DFT results

- SnHfSr2O6 (I4/m), +2% uniaxial strain along [110]: DFT (LDA) c-axis lattice parameter 8.118 Å, theoretical density 7.196 g/cm^3, mean nearest-neighbour (NN) spacing 2.146 Å, minimum first-shell distance around O 2.026 Å, mean lateral strain ε_lat -0.404 %
- NiAs2V2O8 (P2_1/c): PBE+U unit-cell parameter a 6.131 Å, unit-cell edge length b 4.981 Å, c-axis lattice parameter 10.85 Å, cell angle beta (conventional cell) 91.50 deg